monoclinic ZrO<sub>2</sub> (P2<sub>1</sub>/c), Si<sub>Zr</sub>–Si<sub>Zr</sub> complex, charge +1, spin 1/2, about C1 symmetry, nucleus: O with 4 Zr at 2.15 to 2.37 Å, 2.5 Å from the atom with the most spin / HSE06 / atomic p spin population ρ<sub>p</sub> (PAW sphere): 0.035 electrons
beta-Ga<sub>2</sub>O<sub>3</sub>, N<sub>O</sub>–Li<sub>Ga</sub> complex, charge 0, spin 1/2, on the O site with 3 Ga at a mean 1.91 Å and the Ga site with 6 O at a mean 2.00 Å, about C1 symmetry, nucleus: O with 1 N at 1.36 Å and 1 Ga at 1.96 Å, 1.36 Å from the atom with the most spin / HSE06 / atomic p spin population ρ<sub>p</sub> (PAW sphere): 0.178 electrons
monoclinic HfO<sub>2</sub> (P2<sub>1</sub>/c), Sn<sub>Hf</sub>–S<sub>O</sub> complex, charge +1, spin 1/2, on the O site with 3 Hf at a mean 2.08 Å, about C1 symmetry, nucleus: O with 4 Hf at 2.15 to 2.24 Å, 2.84 Å from the atom with the most spin / HSE06 (remark: this charge is never the stable one) / atomic p spin population ρ<sub>p</sub> (PAW sphere): 0.031 electrons
tetragonal GeO<sub>2</sub>, W<sub>Ge</sub> defect, charge +1, spin 1/2, about D2h symmetry, nucleus: O with 3 Ge at 1.87 to 1.92 Å, 3.46 Å from the atom with the most spin, mean of 4 alike / HSE06 / atomic p spin population ρ<sub>p</sub> (PAW sphere): 0.005 electrons